DFT results

Within r2SCAN with spin-orbit coupling, by independent particles and with the shift to G0W0's gap, where absorption reaches 1 per μm, YAgTe2 (P-421m) (gap: G0W0, wavelength: 589, thickness: 500) is found to have a photon energy at which absorption reaches 1 per μm with spin-orbit coupling of 1.88 eV.
CdSnAsP (I212121) (gap: HSE06, wavelength: 589, thickness: 500) was studied in r2SCAN with spin-orbit coupling, by independent particles and with the shift to HSE06's gap, where absorption reaches 1 per μm, where its photon energy at which absorption reaches 1 per μm with spin-orbit coupling equals 0.71 eV.